Calculated properties

EtCpH adsorbed on Ni/Si-terminated NiSi(111), EtCpH: 1-ethylcyclopentadiene by r²SCAN+rVV10//rev-vdW-DF2 (remark: the same calculation in rev-vdW-DF2 missed its lab check) => E$_{ads}$ (negative if bound) -2.35 eV, reaction energy of formation from gaseous CH$_4$ and gaseous H$_2$ 5.67 eV
single Cu adatom on a pseudomorphic Ru monolayer on Cu(111) by PBEsol (remark: the same calculation in r2SCAN+rVV10 missed its lab check on metal adatoms; the adatom is metastable, as it's lower once it enters or rearranges the surface; the adatom is partly embedded, or the surface buckles under it; the added element's arrangement is assumed) => adatom adsorption energy, E$_{ads}$ = E(slab+atom) − E(slab) − E(atom) -4.093 eV
Mo (space group #229), unsupported Ø 1.04 nm nanowire with [110] axial orientation, made, 24 atoms per unit cell, T = 300 K, transport along the wire axis by r2SCAN (remark: not checked against measurements; magnetic here, unlike the bulk, perhaps spuriously) => ballistic conductance G with a rigid -0.2 eV shift of the Fermi level 9.22 G₀, ballistic conductance G with a rigid -0.1 eV shift of the Fermi level 8.61 G₀, ballistic conductance G with a rigid +0.1 eV shift of the Fermi level 7.69 G₀, ballistic conductance G with a rigid +0.2 eV shift of the Fermi level 7.57 G₀
gas-phase protolysis Co(acac)2 + N2H4 → Co(NH2NH)(acac) + Hacac, Hacac: acetylacetone (enol), acac: acetylacetonate by ωB97X-D3(BJ) => R_Co–O (reacting bond in reactant 1) 1.95 angstrom, Mayer bond order in reactant 1 of the Co–O bond involved in the reaction 0.97, Hirshfeld charge of Co in the first reactant 0.43 e, length of the hydrogen–nitrogen bond that reacts in the second reactant 1.02 angstrom, Mayer bond order of the second reactant's reacting hydrogen–nitrogen bond 0.99
gaseous Si2HCl5⁺, doublet, cation of: pentachlorodisilane by ωB97X-D3(BJ) => length of the Si–Cl bond 1.983 angstrom, length of the Si–H bond 1.470 angstrom, Si-Si internuclear distance 2.617 angstrom
Mo(PF$_3$)$_5$ on Si-terminated h-MoSi$_2$(10$\bar{1}$1) by rev-vdW-DF2 (remark: this method missed its lab check) => formation energy w.r.t. Mo(s) + HF(g) + PH$_3$(g) + H$_2$(g) -10.15 eV
zinc-blende SiGe, vacancy–F defect pair (V$_{\mathrm{Ge}}$–F$_{\mathrm{i}}$), an ordered alloy, charge -1, spin 1, about Cs symmetry, nucleus: Si with 1 F at 1.63 Å and 3 Si at 2.34 Å, part of the defect, 4.12 Å from the atom with the most spin by r²SCAN on HSE06 geometries => Voronoi atomic spin population ρ 0.002 electrons
amorphous ternary oxide containing indium and zinc in a mole ratio of 1 to 1, O atom (bonded to 3 In and 1 Zn at 2.06 to 2.17 Å), defect-free, melt-quenched sample 1 by r2SCAN (remark: such values missed their lab check; a learned potential made the glass) => ¹⁷O quadrupolar coupling constant C_Q -2.78 MHz, EFG asymmetry parameter η 0.63
SiCl$_2$N(CH$_3$)$_2$* → N(CH$_3$)$_2$* + SiCl$_2$* on Si-terminated C54-TiSi$_2$(111) by r²SCAN+rVV10//rev-vdW-DF2 (remark: not checked against measurements) => reaction energy at infinite separation of the adsorbed species 0.41 eV
Ru (space group P63/mmc), under a constant hydrostatic pressure of 8 GPa, in shear on (0001) along [1-100], other stresses relaxed, stress and strain counted from the hydrostatic state by r2SCAN => minimum phonon frequency over q-points commensurate with a small supercell at a shear strain of 12.2% (excluding acoustic modes at Γ, imaginary given as negative) 3.08 THz
4H-SiC (space group P63mc), interstitial N next to interstitial N, 4H polytype, charge -2, Cs symmetry, local vibrational mode: the highest of 6 found about its light atoms by r2SCAN (remark: further local modes may be missing) => Δω$_{harm}$ (¹⁴N → ¹⁵N at both defect N sites) -27.6 cm^-1, isotopic shift Δω in the harmonic approximation (¹³C relative to ¹²C at a site 1.44 Å from the N of the defect) -12.0 cm^-1
amorphous SiO$_2$ with a methylated surface, used as a model of SiOCH, having 2.8 Si-CH$_3$ and 1.4 OH per square nanometer, reaction OH* + OctPO3H2 → C8H18O3P* + H2O (OctPO3H2 = octylphosphonic acid), 2.90 nm² supercell, gas pressure 10 Pa by transition-state theory on r²SCAN+rVV10 (remark: this method missed its lab check on sticking probabilities; one patch of a glass that a learned potential made; the slab may have a lower form) => Arrhenius E$_a$ of the reaction from the adsorbed state at 250 °C 0.77 eV, log10 of the prefactor of the reaction from the adsorbed state in s⁻¹ at 250 °C 11.6, log10 of the rate constant from the adsorbed state in s⁻¹ at 250 °C 4.2, log10 of the reverse rate constant in s⁻¹ at 250 °C 8.2, log10 of the reactive sticking probability at 250 °C -3.2